Simulation summary

wurtzite AlN with 25% In on the cation sublattice, the In atoms filling neighboring basal planes in turn (zero stress, Al36In12N48 supercell, homogeneous polarization switching via the layered hexagonal phase) was studied in HSE06 on r2SCAN+rVV10 geometries (remark: not checked against measurements), where its switching barrier equals 377.3 meV per formula unit. Within r2SCAN+rVV10, B4 Al0.75Sc0.25N with 4.17% cation deficiency and 4.17% nitrogen deficiency in the form of charge-compensating vacancies (σ = 0, Al34Sc12N46 SQS (one configuration), lowest path found for P reversal of 48 f.u., no constraint on the path) (remark: not checked against measurements) is found to have a switching barrier of 53.8 meV per formula unit. Within r2SCAN+rVV10, Ge-alloyed polar Pca2₁ ZrO2 with Ge on 6.25% of cation sites ((111) film with εxx = εyy = 0% in the film plane, one Zr30Ge2O64 SQS supercell, homogeneous reversal, former spacer layers carrying the polarization afterwards and former polar layers acting as spacers) (remark: not checked against measurements) is found to have a switching barrier of 15.9 meV per formula unit, an energy of the reversed state relative to the start, with the dopants left in place of 0.0 meV per formula unit, a spontaneous polarization (half the charge switched along c) of 43.4 μC/cm² and a spontaneous polarization (normal to the film) of 25.4 μC/cm². the polar Pca2₁ phase of HfO2 with 3.12 cat.% Ca and compensating vacancies on 1.56% of O sites ((001) film with εxx = εyy = +1% in the film plane, one Hf31CaO63 SQS supercell, homogeneous reversal, former spacer layers carrying the polarization afterwards and former polar layers acting as spacers) was studied in PBEsol (remark: not checked against measurements), where its switching barrier equals 27.4 meV per formula unit, its energy of the reversed state relative to the start, with the dopants left in place equals 14.7 meV per formula unit and its spontaneous polarization (half the charge switched along c) equals 47.3 μC/cm². polar orthorhombic (Pca2_1) Hf0.5Zr0.5O2, Gd on 12.5% of cation sites, Si on 6.25% of cation sites, compensating O vacancies on 3.12% of O sites (no applied stress, one quasirandom Hf13Zr13Gd4Si2O62 supercell, single-domain homogeneous reversal, Pbcm-mediated, O crossing from one side of the cation planes to the other) was studied in HSE06 on r2SCAN+rVV10 geometries (remark: not checked against measurements; a more distorted form of the stress-free polar phase is lower), where its switching barrier equals 192.6 meV per formula unit. Within r2SCAN+rVV10, wurtzite AlN doped with 25% Y on the cation sites, with the dopants aligned in continuous columns along the c axis (free of stress, Al36Y12N48 per cell, easiest unconstrained route found for 180° polarization switching in 48 formula units) (remark: not checked against measurements) is found to have a switching barrier of 78.6 meV per formula unit. AlN (wurtzite), B content 4.17% of cation sites ((0001) film under 0% biaxial strain, one quasirandom Al46B2N48 supercell, lowest of the unconstrained polarization-reversal paths found, 48 f.u. reversed) was studied in r2SCAN (remark: not checked against measurements), where its switching barrier equals 84.1 meV per formula unit. the polar Pca2₁ phase of HfO2 with 3.12 cat.% Mg and compensating vacancies on 1.56% of O sites (ε = +2% (biaxial), (111) film, Hf31MgO63 SQS supercell, uniform P reversal along the tetragonal-mediated path) was studied in LDA (remark: not checked against measurements; the tetragonal structure is distorted), where its switching barrier equals 47.1 meV per formula unit, its energy of the reversed state relative to the start, with the dopants left in place equals 6.0 meV per formula unit and its spontaneous polarization (half the charge switched along c) equals 48.0 μC/cm². Ce-alloyed polar Pca2₁ HfO2 with Ce on 6.25% of cation sites ((111) film under -3% biaxial strain, one quasirandom Hf30Ce2O64 supercell, lowest of the unconstrained polarization-reversal paths found, 32 f.u. reversed) was studied in HSE06 on r2SCAN+rVV10 geometries (remark: not checked against measurements; the path passes a structure below both polar states; the saddle is unconfirmed), where its switching barrier equals 6.9 meV per formula unit. Within LDA, ZrO2 in the polar orthorhombic phase (space group Pca2_1, No. 29) with uncompensated V_O on 6.25% of O sites (uniform P → −P switching, O through the cation planes via Pbcm, unstressed Zr32O60 cell) (remark: not checked against measurements) is found to have a switching barrier of 67.7 meV per formula unit, an energy of the reversed state relative to the start, with the dopants left in place of 3.6 meV per formula unit and a spontaneous polarization (half the charge switched along c) of 60.9 μC/cm². polar orthorhombic (Pca21) Hf0.5Zr0.5O2 with Lu on 12.5% of the cation sites and Ta on 12.5% of the cation sites (stress-free, one quasi-random Hf12Zr12Lu4Ta4O64 cell, uniform polarization reversal through the tetragonal structure) was studied in r2SCAN (remark: not checked against measurements), where its switching barrier equals 49.6 meV per formula unit, its energy of the reversed state relative to the start, with the dopants left in place equals -2.4 meV per formula unit and its spontaneous polarization (half the charge switched along c) equals 51.5 μC/cm². Within LDA, polar orthorhombic (Pca21) ZrO2 with Y on 6.25% of the cation sites and compensating vacancies on 1.56% of the O sites ((111) film at -2% biaxial strain, one quasi-random Zr30Y2O63 cell, uniform polarization reversal with the polar and spacer layers swapping roles) (remark: not checked against measurements) is found to have a switching barrier of 28.2 meV per formula unit, an energy of the reversed state relative to the start, with the dopants left in place of 21.0 meV per formula unit and a spontaneous polarization (half the charge switched along c) of 53.0 μC/cm². Within r2SCAN, the polar Pca2₁ phase of ZrO2 with 3.12 cat.% Ca and compensating vacancies on 1.56% of O sites ((111) film with εxx = εyy = +3% in the film plane, one Zr31CaO63 SQS supercell, homogeneous reversal, former spacer layers carrying the polarization afterwards and former polar layers acting as spacers) (remark: not checked against measurements) is found to have a switching barrier of 13.3 meV per formula unit, an energy of the reversed state relative to the start, with the dopants left in place of 8.4 meV per formula unit and a spontaneous polarization (half the charge switched along c) of 35.9 μC/cm². polar orthorhombic (Pca21) ZrO2 with In on 12.5% of the cation sites and Ta on 12.5% of the cation sites (stress-free, one quasi-random Zr24In4Ta4O64 cell, uniform polarization reversal with oxygen crossing the cation planes, through Pbcm) was studied in r2SCAN (remark: not checked against measurements), where its switching barrier equals 138.6 meV per formula unit, its energy of the reversed state relative to the start, with the dopants left in place equals 1.9 meV per formula unit and its spontaneous polarization (half the charge switched along c) equals 69.8 μC/cm². Within HSE06 on r2SCAN+rVV10 geometries, polar orthorhombic (Pca2_1) ZrO2, Al on 3.12% of cation sites, Y on 3.12% of cation sites, compensating O vacancies on 1.56% of O sites (σ = 0, Zr30AlYO63 SQS (one configuration), lowest path found for P reversal of 32 f.u., no constraint on the path) (remark: not checked against measurements) is found to have a switching barrier of 15.3 meV per formula unit. Within PBEsol, polar orthorhombic (Pca21) ZrO2 with Sc on 6.25% of the cation sites and F on 3.12% of the anion sites (stress-free, one quasi-random Zr30Sc2O62F2 cell, lowest unconstrained path found for polarization reversal in 32 formula units) (remark: not checked against measurements) is found to have a switching barrier of 45.3 meV per formula unit. Within r2SCAN+rVV10, o-ZrO2 (Pca2₁, polar) ((001) film at -2% in-plane biaxial strain, single-domain switching via the tetragonal structure) (remark: not checked against measurements) is found to have a switching barrier of 46.6 meV per formula unit and a spontaneous polarization (half the charge switched along c) of 60.7 μC/cm². Zn0.67Mg0.33O (wurtzite), Sr content 8.33% of cation sites (zero external stress, single Zn28Mg16Sr4O48 SQS cell, concerted ferroelectric switching via layered hexagonal geometry) was studied in LDA (remark: not checked against measurements), where its switching barrier equals 68.4 meV per formula unit, its energy of the reversed state relative to the start, with the dopants left in place equals 1.3 meV per formula unit and its spontaneous polarization (half the charge switched along c) equals 79.1 μC/cm². Within HSE06 on r2SCAN+rVV10 geometries, polar orthorhombic (Pca21) HfO2 with uncompensated vacancies on 6.25% of the O sites (stress-free, Hf32O60 cell, uniform polarization reversal with oxygen crossing the cation planes, through Pbcm) (remark: not checked against measurements) is found to have a switching barrier of 153.5 meV per formula unit. polar o-ZrO2 co-doped on the cation sublattice with Y (6.25%) and Nb (6.25%) (zero stress, single Zr28Y2Nb2O64 SQS cell, homogeneous polarization switching with polar and spacer layers interchanged) was studied in PBEsol (remark: not checked against measurements), where its switching barrier equals 33.7 meV per formula unit, its energy of the reversed state relative to the start, with the dopants left in place equals -1.4 meV per formula unit and its spontaneous polarization (half the charge switched along c) equals 54.0 μC/cm². Within PBEsol, wurtzite-structure AlN ((0001) film biaxially strained by +3%, P reversal in 48 f.u., lowest path found, path unconstrained) (remark: not checked against measurements) is found to have a switching barrier of 78.1 meV per formula unit. the polar Pca2₁ phase of HfO2 with 6.25 cat.% Al and compensating vacancies on 1.56% of O sites (ε = 0% (biaxial), (111) film, Hf30Al2O63 SQS supercell, uniform P reversal, oxygen moving across the cation planes via a Pbcm structure) was studied in r2SCAN (remark: not checked against measurements), where its switching barrier equals 171.7 meV per formula unit, its energy of the reversed state relative to the start, with the dopants left in place equals 13.7 meV per formula unit and its spontaneous polarization (half the charge switched along c) equals 74.0 μC/cm². AlN (wurtzite), Zn content 4.17% and Si content 4.17% of cation sites (σ = 0, Al44Zn2Si2N48 SQS (one configuration), lowest path found for P reversal of 48 f.u., no constraint on the path) was studied in HSE06 on r2SCAN+rVV10 geometries (remark: not checked against measurements), where its switching barrier equals 89.1 meV per formula unit. Within r2SCAN, Al0.67Sc0.33N (wurtzite), La content 4.17% of cation sites (σ = 0, Al30Sc16La2N48 SQS (one configuration), lowest path found for P reversal of 48 f.u., no constraint on the path) (remark: not checked against measurements) is found to have a switching barrier of 60.1 meV per formula unit. polar o-HfO2 co-doped with cation-site Al (3.12%) and anion-site F (1.56%) (no applied stress, one quasirandom Hf31AlO63F supercell, single-domain homogeneous reversal, Pbcm-mediated, O crossing from one side of the cation planes to the other) was studied in HSE06 on r2SCAN+rVV10 geometries (remark: not checked against measurements), where its switching barrier equals 190.8 meV per formula unit. polar o-HfO2 co-doped with cation-site V (6.25%) and anion-site N (3.12%) (zero stress, single Hf30V2O62N2 SQS cell, homogeneous polarization switching with polar and spacer layers interchanged) was studied in PBEsol (remark: not checked against measurements), where its switching barrier equals 62.6 meV per formula unit, its energy of the reversed state relative to the start, with the dopants left in place equals 17.8 meV per formula unit and its spontaneous polarization (half the charge switched along c) equals 49.0 μC/cm². Within LDA, wurtzite Al0.67Sc0.33N with Ga on 16.7% of the cation sites ((0001) film at -3% biaxial strain, one quasi-random Al24Sc16Ga8N48 cell, lowest unconstrained path found for polarization reversal in 48 formula units) (remark: not checked against measurements) is found to have a switching barrier of 81.5 meV per formula unit. AlN (wurtzite), Zn content 8.33% and Si content 8.33% of cation sites (zero external stress, single Al40Zn4Si4N48 SQS cell, concerted ferroelectric switching via layered hexagonal geometry) was studied in r2SCAN+rVV10 (remark: not checked against measurements), where its switching barrier equals 258.6 meV per formula unit, its energy of the reversed state relative to the start, with the dopants left in place equals 0.7 meV per formula unit and its spontaneous polarization (half the charge switched along c) equals 136.5 μC/cm². ZrO2 in the polar orthorhombic Pca2_1 structure with Mo replacing 6.25% of the cations and 3.12% of the cation sites left empty for charge compensation (stress-free, single Zr29Mo2O64 special quasirandom structure, collective polarization reversal through the nonpolar tetragonal intermediate) was studied in r2SCAN+rVV10 (remark: not checked against measurements), where its switching barrier equals 32.9 meV per formula unit, its energy of the reversed state relative to the start, with the dopants left in place equals 5.4 meV per formula unit and its spontaneous polarization (half the charge switched along c) equals 52.7 μC/cm². polar orthorhombic (Pca2_1) Hf0.5Zr0.5O2, Y on 6.25% of cation sites, Ce on 3.12% of cation sites, compensating O vacancies on 1.56% of O sites (no applied stress, one quasirandom Zr15Hf14Y2CeO63 supercell, single-domain homogeneous reversal, Pbcm-mediated, O crossing from one side of the cation planes to the other) was studied in r2SCAN+rVV10 (remark: not checked against measurements), where its switching barrier equals 144.1 meV per formula unit, its energy of the reversed state relative to the start, with the dopants left in place equals 16.0 meV per formula unit and its spontaneous polarization (half the charge switched along c) equals 67.8 μC/cm². Within r2SCAN, the polar Pca2₁ phase of ZrO2 with 3.12 cat.% Ba and compensating vacancies on 1.56% of O sites ((001) film with εxx = εyy = 0% in the film plane, one Zr31BaO63 SQS supercell, homogeneous reversal, former spacer layers carrying the polarization afterwards and former polar layers acting as spacers) (remark: not checked against measurements) is found to have a switching barrier of 50.6 meV per formula unit, an energy of the reversed state relative to the start, with the dopants left in place of 26.4 meV per formula unit and a spontaneous polarization (half the charge switched along c) of 46.5 μC/cm². AlN (wurtzite), Lu content 8.33% of cation sites (σ = 0, Al44Lu4N48 SQS (one configuration), lowest path found for P reversal of 48 f.u., no constraint on the path) was studied in HSE06 on r2SCAN+rVV10 geometries (remark: not checked against measurements), where its switching barrier equals 72.7 meV per formula unit.